Relaxed structures from a DFT study of a Si vacancy near the interface of SiO2 on the polar faces of 4H-SiC (model 4)

They can include metastable forms and reference structures, such as a clean host or a free molecule. Learned potentials proposed many of the starting structures, and made any amorphous part.

A periodic cell (C184H16O124Si235, charge -3, net moment 1 μB), relaxed in HSE06:
559
Lattice="10.6704 11.089 0 -11.524 11.089 0 -0.2095 -0.4619 25.8273" pbc="T T T"
C -1.103 9.146 0.444
C -1.31 20.302 0.574
C 0.756 3.33 0.737
C -2.22 4.118 0.67
C 2.364 8.402 0.669
C -3.952 9.976 0.703
C 7.178 9.963 0.69
C 4.176 10.668 0.749
C -9.886 11.481 0.743
C 1.258 11.614 0.677
C -1.787 12.205 0.733
C 9.311 12.213 0.745
C -4.822 13.011 0.71
C 6.288 13.006 0.712
C 0.317 14.43 0.726
C -2.648 15.213 0.666
C 2.933 5.523 0.813
C -0.065 6.283 0.769
C -3.082 6.996 0.838
C -8.917 8.562 0.784
C -6.929 10.666 0.769
C -5.611 15.809 0.835
C 5.495 15.798 0.84
C 2.517 16.617 0.807
C -0.469 17.378 0.791
C -3.466 18.117 0.821
C -6.036 7.733 0.855
C 5.102 7.739 0.863
C -7.759 13.658 0.862
C 3.372 13.672 0.875
Si -2.132 10.41 1.218
Si 1.644 6.813 1.308
Si -1.338 7.58 1.277
Si 8.915 10.46 1.271
Si -5.21 11.238 1.276
Si 5.872 11.238 1.263
Si -0.036 12.635 1.339
Si -3.058 13.441 1.306
Si 8.02 13.464 1.317
Si 1.256 17.872 1.328
Si -1.749 18.607 1.335
Si 0.377 20.833 1.334
Si 0.346 1.613 1.369
Si 2.475 3.819 1.382
Si -0.512 4.589 1.357
Si -3.482 5.301 1.407
Si 4.633 6.016 1.385
Si -4.321 8.241 1.396
Si 6.783 8.238 1.406
Si -8.178 11.928 1.401
Si 2.854 11.919 1.37
Si 2.044 14.882 1.365
Si -0.925 15.653 1.351
Si -3.899 16.39 1.397
Si 4.218 17.088 1.385
Si -7.256 8.968 1.536
Si 3.85 8.991 1.543
Si -6.08 14.148 1.542
Si 5.015 14.147 1.546
C 1.665 6.796 3.227
C -1.336 7.529 3.219
C -2.182 10.453 3.181
C 8.913 10.46 3.197
C -5.176 11.217 3.214
C 5.924 11.216 3.207
C -0.059 12.682 3.248
C -3.053 13.436 3.224
C 8.045 13.439 3.231
C 1.238 17.879 3.242
C -1.756 18.614 3.241
C 0.368 20.813 3.236
C 0.364 1.6 3.256
C 2.49 3.812 3.28
C -0.495 4.561 3.252
C -3.473 5.291 3.294
C 4.656 6.018 3.287
C -4.324 8.258 3.286
C 6.782 8.256 3.289
C -8.17 11.933 3.289
C 2.928 11.935 3.281
C 2.061 14.899 3.273
C -0.92 15.646 3.251
C -3.898 16.382 3.285
C 4.23 17.104 3.288
C -7.288 8.985 3.371
C 3.81 8.985 3.372
C 0.813 9.717 3.382
C -6.046 14.149 3.374
C 5.053 14.15 3.38
Si -0.055 6.318 3.834
Si -0.852 9.252 3.817
Si -3.868 9.986 3.844
Si 1.207 11.393 3.844
Si -1.757 12.171 3.821
Si 9.321 12.195 3.849
Si 0.78 3.333 3.878
Si -2.191 4.067 3.883
Si 2.921 5.559 3.867
Si -3.016 7.036 3.871
Si -6.003 7.741 3.923
Si 5.077 7.749 3.922
Si 2.036 8.537 3.881
Si 7.197 9.988 3.855
Si -6.86 10.726 3.904
Si 4.211 10.73 3.892
Si -9.882 11.452 3.878
Si -4.735 12.919 3.89
Si 6.351 12.919 3.892
Si 3.324 13.644 3.912
Si -7.765 13.664 3.922
Si 0.355 14.388 3.867
Si -2.615 15.141 3.876
Si -5.6 15.89 3.922
Si 5.502 15.884 3.926
Si 2.507 16.619 3.872
Si -0.477 17.371 3.855
Si -3.461 18.112 3.884
Si 1.652 19.584 3.895
Si -1.341 20.327 3.861
C -0.055 6.286 5.747
C -1.77 12.188 5.745
C 0.787 3.321 5.767
C -2.188 4.055 5.776
C 2.934 5.54 5.764
C -3.042 7.02 5.774
C -6.021 7.753 5.801
C 5.081 7.751 5.802
C 2.096 8.482 5.802
C -0.931 9.236 5.769
C -3.897 9.983 5.758
C 7.203 9.985 5.76
C -6.872 10.722 5.79
C 4.226 10.723 5.787
C -9.877 11.453 5.769
C 1.227 11.473 5.785
C 9.326 12.191 5.753
C -4.74 12.924 5.786
C 6.356 12.924 5.787
C -7.746 13.663 5.798
C 3.351 13.668 5.798
C 0.361 14.41 5.766
C -2.615 15.141 5.772
C -5.594 15.886 5.8
C 5.501 15.888 5.803
C 2.505 16.63 5.765
C -0.482 17.372 5.754
C -3.463 18.106 5.776
C 1.646 19.59 5.779
C -1.339 20.332 5.756
Si 2.067 2.096 6.397
Si -0.914 2.826 6.399
Si 1.22 5.056 6.372
Si -1.757 5.79 6.381
Si -4.741 6.523 6.41
Si 3.36 7.266 6.403
Si 0.368 8.021 6.375
Si 8.476 8.749 6.386
Si -2.612 8.751 6.387
Si -5.588 9.486 6.405
Si 5.496 9.487 6.405
Si -8.585 10.228 6.395
Si 2.499 10.225 6.384
Si -0.48 10.957 6.37
Si 10.607 10.967 6.386
Si -3.457 11.693 6.399
Si 7.628 11.697 6.407
Si -6.447 12.438 6.414
Si 4.64 12.437 6.412
Si 1.639 13.177 6.4
Si -1.336 13.901 6.39
Si -4.313 14.648 6.41
Si 6.781 14.651 6.411
Si -7.313 15.398 6.391
Si 3.785 15.391 6.392
Si 0.795 16.128 6.375
Si -2.186 16.866 6.386
Si -5.173 17.612 6.412
Si 2.935 18.351 6.394
Si -0.062 19.095 6.388
C -0.058 -0.116 8.283
C 2.074 2.102 8.286
C -0.911 2.82 8.308
C -3.886 3.562 8.314
C 1.225 5.045 8.265
C -1.765 5.78 8.282
C -4.759 6.521 8.301
C 6.342 6.52 8.301
C -7.737 7.263 8.285
C 3.369 7.255 8.297
C 0.366 8.007 8.287
C -2.629 8.745 8.293
C 8.476 8.747 8.284
C -5.597 9.486 8.312
C 5.503 9.485 8.313
C -8.585 10.229 8.289
C 2.515 10.229 8.292
C -0.485 10.973 8.284
C -3.467 11.697 8.308
C 7.63 11.698 8.31
C -6.447 12.433 8.313
C 4.649 12.435 8.314
C 1.649 13.199 8.296
C -1.337 13.908 8.306
C -4.312 14.65 8.313
C -7.304 15.387 8.276
C 3.792 15.391 8.278
C 0.797 16.135 8.266
C -2.191 16.867 8.283
C -0.062 19.098 8.286
Si -1.343 1.096 8.937
Si 0.794 3.336 8.911
Si -2.178 4.062 8.93
Si -5.18 4.791 8.907
Si 2.938 5.526 8.879
Si -0.054 6.274 8.878
Si -3.053 7.017 8.889
Si -6.034 7.761 8.915
Si 5.063 7.76 8.919
Si -9.013 8.499 8.89
Si 2.084 8.499 8.885
Si -0.916 9.252 8.885
Si -3.887 9.977 8.935
Si 7.207 9.978 8.934
Si -6.88 10.709 8.935
Si 4.213 10.709 8.934
Si -9.867 11.47 8.889
Si 1.23 11.47 8.883
Si -1.765 12.18 8.932
Si -4.739 12.927 8.937
Si 6.352 12.93 8.938
Si -7.734 13.67 8.892
Si 3.36 13.671 8.894
Si 0.368 14.421 8.913
Si -2.602 15.144 8.929
Si -5.604 15.878 8.906
Si 2.509 16.614 8.876
Si -0.481 17.357 8.881
Si -3.478 18.102 8.888
Si -1.343 20.341 8.891
C 2.94 5.509 10.749
C 2.513 16.601 10.747
C -1.348 1.091 10.848
C 0.793 3.34 10.814
C -2.173 4.063 10.841
C -5.185 4.784 10.796
C -0.05 6.268 10.758
C -3.059 7.012 10.763
C -6.039 7.764 10.816
C 5.061 7.764 10.819
C -9.014 8.495 10.771
C 2.084 8.494 10.772
C -0.911 9.257 10.774
C -3.888 9.981 10.844
C 7.211 9.981 10.842
C -6.883 10.704 10.848
C 4.216 10.704 10.849
C -9.861 11.482 10.762
C 1.237 11.482 10.763
C -1.776 12.18 10.848
C -4.742 12.932 10.841
C 6.356 12.931 10.842
C -7.73 13.663 10.766
C 3.368 13.664 10.769
C 0.365 14.431 10.816
C -2.599 15.153 10.84
C -5.612 15.873 10.795
C -0.477 17.358 10.757
C -3.485 18.102 10.761
C -1.338 20.346 10.773
Si 1.669 6.749 11.344
Si -1.334 7.514 11.319
Si 0.812 9.756 11.349
Si 1.242 17.837 11.344
Si -1.761 18.601 11.319
Si 0.368 1.607 11.405
Si 2.525 3.785 11.408
Si -3.483 5.288 11.409
Si -6.471 6.025 11.388
Si 4.627 6.026 11.388
Si -4.319 8.252 11.425
Si 6.777 8.252 11.427
Si -10.285 9.756 11.351
Si -8.156 11.969 11.428
Si 2.941 11.969 11.428
Si -0.058 12.695 11.404
Si -6.052 14.147 11.438
Si 5.044 14.147 11.44
Si 2.099 14.874 11.408
Si -3.909 16.376 11.408
Si -2.612 2.345 11.485
Si -0.468 4.585 11.489
Si -7.335 8.975 11.477
Si 3.761 8.975 11.477
Si -2.181 10.445 11.513
Si 8.915 10.446 11.514
Si -5.169 11.208 11.478
Si 5.926 11.208 11.478
Si -3.037 13.433 11.485
Si -0.895 15.672 11.489
C -1.341 7.51 13.137
C -1.768 18.6 13.136
C 1.706 6.693 13.188
C -10.244 9.806 13.193
C 0.854 9.806 13.194
C 1.279 17.783 13.187
C 0.353 1.612 13.264
C 2.643 3.66 13.311
C -3.524 5.274 13.293
C -6.492 6.029 13.26
C 4.607 6.029 13.26
C -4.315 8.244 13.319
C 6.784 8.244 13.319
C -8.118 12.127 13.347
C 2.981 12.127 13.349
C -0.074 12.702 13.264
C 2.218 14.75 13.312
C -3.949 16.364 13.292
C -2.629 2.359 13.411
C -5.173 11.211 13.38
C 5.926 11.211 13.381
C -3.056 13.449 13.411
C -6.214 14.099 13.357
C 4.883 14.099 13.359
C -0.439 4.61 13.497
C -7.361 8.975 13.454
C 3.737 8.975 13.456
C -2.173 10.412 13.548
C 8.925 10.411 13.545
C -0.865 15.701 13.496
Si -2.991 7.014 13.809
C -7.742 13.664 13.772
C 3.356 13.664 13.773
Si -3.418 18.103 13.81
Si -5.278 4.773 13.881
Si 2.94 5.457 13.861
Si 0.009 6.481 13.921
Si -6.005 7.707 13.919
Si 5.091 7.707 13.919
Si 1.905 8.425 13.913
Si -0.74 9.104 13.927
Si -9.851 11.513 13.858
Si 1.247 11.513 13.859
Si -5.704 15.863 13.88
Si 2.512 16.546 13.864
Si -0.418 17.569 13.919
Si 1.479 19.514 13.912
Si -1.167 20.194 13.926
Si -1.313 1.107 13.992
Si 0.867 3.284 13.953
Si -2.226 4.115 14.01
Si -6.907 10.757 13.963
Si 4.19 10.756 13.965
Si -1.739 12.197 13.994
Si -4.79 12.951 14.001
Si 6.307 12.951 14.002
Si 0.441 14.373 13.95
Si -2.651 15.204 14.011
Si -3.961 9.937 14.06
Si 7.137 9.937 14.06
H -7.76 13.679 14.863
H 3.337 13.68 14.864
C 0.389 8.013 15.133
C -0.038 19.103 15.133
O -2.658 6.976 15.421
O -3.08 18.068 15.422
O -5.443 4.896 15.511
O 2.825 5.424 15.493
O -5.732 7.498 15.535
O 5.369 7.496 15.535
O -10.026 11.536 15.507
O 1.073 11.54 15.508
O -5.862 15.984 15.51
O 2.388 16.52 15.498
O -1.039 1.209 15.625
O 0.887 3.016 15.597
O -2.488 4.351 15.635
O -6.862 10.671 15.606
O 4.243 10.67 15.609
O -1.463 12.303 15.626
O -4.6 13.009 15.632
O 6.495 13.01 15.634
O 0.462 14.111 15.594
O -2.906 15.444 15.637
O -4.354 9.856 15.687
O 6.751 9.857 15.688
Si 0.47 1.537 16.162
H 0.391 8.071 16.214
Si 0.046 12.632 16.162
H -0.033 19.159 16.214
Si -2.64 5.744 16.476
Si -5.491 6.2 16.488
Si 5.609 6.199 16.488
Si -3.063 16.837 16.478
Si -5.669 10.209 16.609
Si 5.436 10.208 16.611
Si 2.898 5.485 17.101
Si 2.469 16.58 17.105
Si -4.806 12.932 17.228
Si 6.286 12.934 17.23
O -4.056 6.02 17.274
O -4.48 17.111 17.275
O -1.318 5.737 17.39
O -1.743 16.839 17.397
O 1.44 6.077 17.507
O -6.795 6.263 17.453
O 4.304 6.258 17.452
O 1.014 17.182 17.52
O -5.29 11.444 17.563
O 5.815 11.443 17.567
O -6.005 13.95 17.567
O 5.085 13.949 17.57
O 0.144 12.563 17.75
O 0.56 1.455 17.751
O -6.264 9.206 17.757
O 4.851 9.199 17.758
O 3.201 4.104 17.885
O 2.771 15.2 17.892
Si -0.023 6.211 18.215
O -3.52 13.104 18.208
O 7.571 13.111 18.212
Si -0.449 17.3 18.23
O -0.335 7.776 18.501
Si -7.053 14.52 18.647
O -0.773 18.857 18.559
Si 4.04 14.52 18.654
O -0.586 10.386 19.088
O -1.022 21.472 19.127
Si 0.232 0.877 19.219
Si -0.184 11.964 19.211
Si -6.535 9.622 19.318
Si 4.566 9.61 19.319
O 0.037 5.258 19.537
O -7.605 10.825 19.49
O 3.511 10.825 19.479
O -7.775 13.37 19.468
O 3.319 13.368 19.472
O -0.38 16.337 19.546
Si -0.022 8.95 19.573
Si -0.452 20.041 19.614
O 1.578 8.999 19.72
O -6.125 15.398 19.663
O 4.968 15.401 19.668
O -1.001 1.763 19.799
O -9.524 9.003 19.755
O -1.418 12.849 19.791
Si -3.037 13.043 19.773
Si 8.05 13.05 19.778
O -5.153 9.993 20
O 5.953 9.963 20.012
O -9.945 12.043 20.114
O 1.161 12.031 20.105
O 2.233 6.465 20.211
O -7.087 8.361 20.178
O 4.006 8.352 20.172
Si -8.326 12.075 20.207
Si 2.778 12.063 20.205
O 1.814 17.556 20.226
O -3.192 3.368 20.381
O -3.608 14.457 20.369
Si -8.581 8.017 20.625
Si 2.504 8.016 20.613
O -3.593 11.842 20.715
O 7.499 11.839 20.716
Si 1.061 5.473 20.76
Si -5.08 14.981 20.849
Si 0.65 16.547 20.762
O -2.85 9.282 20.904
Si 6.007 14.991 20.863
O -0.547 8.469 21.012
O 8.253 9.286 20.954
Si -4.042 10.33 21.087
Si 7.047 10.334 21.101
O -0.965 19.582 21.075
O 1.769 4.166 21.405
O 1.361 15.247 21.407
O -5.722 13.696 21.579
O 5.362 13.709 21.593
O -2.542 6.773 21.72
O -2.954 17.85 21.741
Si -1.942 8.282 21.795
O -7.891 12.218 21.767
O 3.226 12.193 21.761
O -4.966 16.239 21.85
Si -2.375 19.357 21.816
O -4.545 5.159 21.859
O 0.365 6.2 22.013
O -0.048 17.281 22.02
O -8.967 8.206 22.197
O 2.12 8.208 22.177
Si -6.955 13.297 22.524
Si 4.141 13.27 22.538
O -4.569 10.055 22.593
O 6.542 10.066 22.615
Si -3.607 6.128 22.758
Si -4.042 17.199 22.762
Si 2.42 4.39 22.897
O 3.345 14.617 22.942
O -7.727 14.667 22.895
Si 1.987 15.45 22.915
Si 1.337 7.055 23.037
Si 0.949 18.109 23.029
O 2.554 5.963 23.294
O 2.163 17.037 23.288
O -4.482 7.383 23.381
O 6.625 7.384 23.37
O -1.894 8.618 23.357
O -2.321 19.662 23.414
Si 6.223 8.946 23.759
Si -4.867 8.95 23.756
O -2.875 5.176 23.886
O -6.338 12.69 23.894
O 4.786 12.665 23.895
O -3.309 16.267 23.899
O -6.485 9.039 23.951
O 4.628 9.044 23.968
O 0.939 1.414 24.146
O -0.976 3.287 24.12
O 1.505 3.871 24.089
O -0.042 10.083 24.075
O 2.506 10.707 24.132
O 0.529 12.522 24.053
O 7.228 13.648 24.079
O -3.888 13.658 24.07
O -1.412 14.368 24.109
O 1.022 15.016 24.094
O -0.433 21.136 24.1
O 0.29 7.489 24.158
O -8.563 10.754 24.178
O -0.101 18.55 24.175
Si -1.144 19.765 24.54
Si -2.453 3.75 24.608
Si -0.759 8.726 24.587
Si -2.874 14.825 24.606
Si 0.462 2.848 24.723
Si -10.06 11.094 24.72
Si 1.012 11.102 24.746
Si 0.036 13.903 24.707
Si -7.637 9.629 24.908
Si 3.432 9.635 24.895
Si -5.26 13.384 24.895
Si 5.844 13.381 24.898
O 7.034 9.436 25.072
O -4.135 9.489 25.079
O -8.659 8.341 25.236
O 2.462 8.281 25.185
O -5.791 14.937 25.259
O 5.329 14.936 25.26
H -0.268 5.815 25.502
H -1.974 11.758 25.461
H 9.111 11.768 25.473
H 2.34 16.162 25.544
H -0.677 16.895 25.525
H 2.76 5.071 25.55
H -3.318 6.551 25.576
H -6.303 7.281 25.59
H 4.812 7.3 25.6
H -7.9 13.209 25.597
H 3.209 13.197 25.609
H -3.718 17.65 25.558
